When the reaction SiH3Cl(g) → SiH3* + Cl* (dissociative adsorption) at two neighbouring top atoms (bare Si and bare Si) on H-covered Si(111) surface, apart from the reacting sites (in-plane supercell area 1.15 nm²) is calculated with HSE06-D3(BJ)//r2SCAN+rVV10 (remark: not checked against measurements), the adsorption energy before reaction (negative if bound) is -0.42 eV and the reaction energy (from the separated reactants to the product) is -2.77 eV.